First-principles data

orthorhombic Al₂Ca₂O₅ (space group #69), point defect Ge_Al (4-fold site), 1 in 8; PBEsol; theoretical largest gap near E_F 1.543 eV; theoretical energy separation between the highest filled and lowest empty states 0.108 eV
hexagonal Ti₂Ge (space group #194), (101̄0) face, 11.6 Å film; r2SCAN; mean distance to the closest neighbouring atom 2.601 Å; film thickness measured between the outermost atomic centers 10.49 Å; shortest interatomic contact 2.549 Å